{"compound": "Fe3GaN", "space_group": "Cmcm", "system": "+1% biaxial strain in the (001) plane", "method": "HSE06", "remark": "doubtful", "volume [Å³/atom]": 12.4}
{"compound": "Sr2RuS4", "space_group": "I4/mmm", "system": "at 2 GPa", "method": "revTPSS", "volume [Å³/atom]": 22.1}
{"compound": "Ag9Zn2", "space_group": "C2/m", "method": "PBEsol", "volume [Å³/atom]": 16.2}
{"compound": "tetragonal Zn₂SiSe₄", "space_group": "I4̄2d", "method": "PBEsol", "volume [Å³/atom]": 22.6}
{"compound": "SbAlPAs", "space_group": "Cm", "method": "r2SCAN", "volume [Å³/atom]": 24.9}
{"compound": "tetragonal V₂CoIrSi₂", "space_group": "P4̄m2", "system": "-1% strain applied along the [110] axis", "method": "r2SCAN", "volume [Å³/atom]": 14.3}
{"compound": "orthorhombic PdAu₅Cu₄", "space_group": "Cmmm", "method": "WC", "volume [Å³/atom]": 14.6}
{"compound": "rhombohedral PbSi₈C", "space_group": "R3m", "method": "GFN1-xTB (tight binding)", "volume [Å³/atom]": 21.3}
{"compound": "tetragonal CdPd₅Zn₂", "space_group": "I4/mmm", "method": "MACE-MPA-0 (machine-learned potential)", "volume [Å³/atom]": 15.7}
{"compound": "monoclinic Sc₈Si₂N₂Se₃S", "space_group": "C2/m", "method": "PET-OMAD-S (machine-learned potential)", "volume [Å³/atom]": 17.2}
{"compound": "rhombohedral LiNCO", "space_group": "R3m", "method": "PBEsol", "volume [Å³/atom]": 10.8}
{"compound": "MgZrCoRh", "space_group": "P-42m", "method": "HSEsol+SOC", "volume [Å³/atom]": 14.9}
{"compound": "tetragonal NbW₂Al", "space_group": "I4/mmm", "method": "r2SCAN+SOC", "volume [Å³/atom]": 16.0}
{"compound": "tetragonal Co₂Al₃", "space_group": "I4/mmm", "method": "LDA", "volume [Å³/atom]": 11.7}
{"compound": "orthorhombic CsTlCu₂Br₄", "space_group": "I222", "method": "HSE06", "volume [Å³/atom]": 37.4}
{"compound": "cubic Cd₃In", "space_group": "Pm3̄m", "system": "under biaxial strain of +1.6% in the (001) plane", "method": "PBEsol", "volume [Å³/atom]": 22.4}
{"compound": "hexagonal Sc₅Ge₃", "space_group": "P6₃/mcm", "system": "+0.8% strain applied along the [11̄00] axis", "method": "r2SCAN", "volume [Å³/atom]": 20.2}
{"compound": "orthorhombic HfV₃CN₂", "space_group": "Imm2", "method": "PET-OMAD-S (machine-learned potential)", "volume [Å³/atom]": 10.5}
{"compound": "tetragonal Mg₂ZrRh₄Ge", "space_group": "P4/mmm", "method": "PBEsol", "volume [Å³/atom]": 14.8}
{"compound": "tetragonal LaPt₃B", "space_group": "P4mm", "method": "AM05", "volume [Å³/atom]": 16.3}
{"compound": "orthorhombic Cu₂GaAlS₄", "space_group": "Ama2", "method": "r2SCAN", "volume [Å³/atom]": 18.5}
{"compound": "TaFe6In", "space_group": "P4/mmm", "method": "PBEsol", "volume [Å³/atom]": 12.7}
{"compound": "tetragonal KAcCl₄", "space_group": "P4/mmm", "method": "MACE-MPA-0 (machine-learned potential)", "volume [Å³/atom]": 31.7}
{"compound": "orthorhombic La₂Cu₂Zn", "space_group": "Immm", "method": "PBEsol", "volume [Å³/atom]": 21.0}